{"compound": "free-standing (110)-cut membrane of rutile-structured SnO2 (P42/mnm) comprising 6 cationic layers", "system": "2×1 cell, bare, doped with 2 Ga for Sn and 1 O vacancy per 43 Å² cell, dopants in the second cation layer", "method": "r2SCAN+rVV10", "remark": "not checked against measurements", "mean change on doping in the bond vectors of cation layer 1 (counted from the face near the dopants) [Å]": 0.11, "mean change on doping in the bond vectors of cation layer 2 (counted from the face near the dopants) [Å]": 0.51, "mean change on doping in the bond vectors of cation layer 3 (counted from the face near the dopants) [Å]": 0.05, "mean change on doping in the bond vectors of cation layer 4 (counted from the face near the dopants) [Å]": 0.01, "mean change on doping in the bond vectors of cation layer 5 (counted from the face near the dopants) [Å]": 0.00, "mean change on doping in the bond vectors of cation layer 6 (counted from the face near the dopants) [Å]": 0.01}
{"compound": "free-standing Hf0.5Zr0.5O2 slab (parent phase: monoclinic P21/c, orientation: (-111), cation layers: 6)", "system": "Hf and Zr in alternate planes, bare, doped with 1 La for Hf and 1 interstitial H per 44 Å² cell, dopants in the middle layers", "method": "r2SCAN+rVV10", "remark": "not checked against measurements", "mean change on doping in the bond vectors of cation layer 1 (counted from the surface, mean of both faces) [Å]": 0.02, "mean change on doping in the bond vectors of cation layer 2 (counted from the surface, mean of both faces) [Å]": 0.05, "mean change on doping in the bond vectors of cation layer 3 (counted from the surface, mean of both faces) [Å]": 0.19}
{"compound": "a free-standing (101) film of 6 cation layers cut from tetragonal (P42/nmc) ZrO2", "system": "indexed on a 3.6 × 3.6 × 5.2 Å cell, bare, doped with 1 La for Zr and 1 F for O per 45 Å² cell, dopants in the outermost cation layer", "method": "r2SCAN+rVV10", "remark": "not checked against measurements", "mean change on doping in the bond vectors of cation layer 1 (counted from the face near the dopants) [Å]": 0.36, "mean change on doping in the bond vectors of cation layer 2 (counted from the face near the dopants) [Å]": 0.12, "mean change on doping in the bond vectors of cation layer 3 (counted from the face near the dopants) [Å]": 0.04, "mean change on doping in the bond vectors of cation layer 4 (counted from the face near the dopants) [Å]": 0.01, "mean change on doping in the bond vectors of cation layer 5 (counted from the face near the dopants) [Å]": 0.01, "mean change on doping in the bond vectors of cation layer 6 (counted from the face near the dopants) [Å]": 0.01}
{"compound": "freestanding GaN thin film with (0001) orientation and 7 cation layers derived from the wurtzite structure (P63mc)", "system": "2×2 cell, with 3 × (OH⁻ added on the positive face and H⁺ added on the negative face), doped with 1 Y for Ga per 35 Å² cell, dopants in the middle layers", "method": "r2SCAN+rVV10", "remark": "not checked against measurements", "mean change on doping in the bond vectors of cation layer 1 (counted from the polarization's positive face) [Å]": 0.02, "mean change on doping in the bond vectors of cation layer 2 (counted from the polarization's positive face) [Å]": 0.04, "mean change on doping in the bond vectors of cation layer 3 (counted from the polarization's positive face) [Å]": 0.09, "mean change on doping in the bond vectors of cation layer 4 (counted from the polarization's positive face) [Å]": 0.13, "mean change on doping in the bond vectors of cation layer 5 (counted from the polarization's positive face) [Å]": 0.05, "mean change on doping in the bond vectors of cation layer 6 (counted from the polarization's positive face) [Å]": 0.01}